Simulation summary

According to HSE06, an Au-on-Cu substitution in rhombohedral AgCuF6 (space group R-3, rhombohedral) (1 out of 4) (remark: doubtful: it includes the strain energy of another functional's geometry) has a substitution energy of 1.27 eV.

At the HISS level, a (10-10) slab of YNb2B6 (~14 Å thick ({11-20} of the parent hexagonal lattice)) shows a calculated band gap of 0.00 eV.

At the r2SCAN level, a neutral O vacancy (site 1 of 3) in SrCaHf2O6 (space group Imm2) (30-atom cell, from the pure elements) (remark: doubtful) shows a formation energy of 7.06 eV.

At the r2SCAN+SOC level, a (010)-oriented orthorhombic Ta2Pd surface (space group Fmmm, orthorhombic) (12.8 Å thick film) shows a density of states within about 0.2 eV of the Fermi level of 0.822 states/eV per atom.

At the r2SCAN+SOC level, a (110)-oriented tetragonal SrSc4Zn5 surface (space group P4/mmm, tetragonal) (9.6 Å thick film) (remark: doubtful: it includes the strain energy of another functional's geometry) shows a surface energy of 1.12 J/m2.

At the PBEsol level, a (010)-oriented orthorhombic V5Ir surface (space group Cmmm, orthorhombic) (6.2 Å thick film) shows a work function of 4.80 eV.

According to r2SCAN, the (010) surface of Ba2SrSn2Sb4 (space group C2/m) (5.3 Å film) has a surface energy of 0.41 J/m2.

According to HSE03, a (10-10) film of Rb2LiCrI6 (about 14 Å thick (on the ordered crystal's own axes), with Br for the outermost I) has a net magnetic moment of 0.30 μB/atom.